Computed values

Y3Bi2Se (P-3m1) was studied in r2SCAN+rVV10, where its DOS at the Fermi level (SOC included) equals 0.30 per eV per atom.

TiIrPt<sub>2</sub> (No. 123) was studied in r2SCAN, where its DOS at the Fermi level (SOC included) equals 0.60 per eV per atom and its E<sub>coh</sub> (SOC) equals 6.18 eV/atom.